NH2 on acac-precovered Rh(111) (1.9 acac/nm²), 1.57 nm² cell, acac: acetylacetonate
functional: optB88-vdW//rev-vdW-DF2
remark: the same calculation in rev-vdW-DF2 missed its lab check on clean surfaces; the clean surface's cell may differ in width
ΔΔE_ads vs. clean surface (positive = weaker binding): -0.07 eV

Ru(CH3C(O)CHC(CH2)O)(acac)2 adsorbed on Ru(0001) precovered with 15.7 Si per nm², 1.59 nm² cell, acac: acetylacetonate
functional: optB88-vdW//rev-vdW-DF2
remark: the same calculation in rev-vdW-DF2 missed its lab check on clean surfaces; close to its periodic image, so may depend on the cell's size; the search may have missed a lower arrangement of the layer; it binds differently on the clean surface
ΔΔE_ads vs. clean surface (positive = weaker binding): 0.97 eV

MoO2I(ads) on C-precovered Mo(110) with an C areal density of 8.9 × 10^14 cm⁻², 1.12 nm² of surface per periodic cell
functional: r²SCAN+rVV10//rev-vdW-DF2
remark: the same calculation in rev-vdW-DF2 missed its lab check on clean surfaces; the surface itself rearranges; the layer rearranges into a higher form than its reference, and a lower one may exist; a bond is so stretched that an adsorbate may be little more than its pieces; an adsorbed state may be short-lived; the layer has a lower arrangement that the search missed; may include a further rebuilding of the surface
ΔΔE_ads vs. clean surface (positive = weaker binding): 0.37 eV